DFT results

Compound	Symmetry	Theory	V/N [A^3/atom]
HfRhSn	P-62c	DFT-r2SCAN	18.6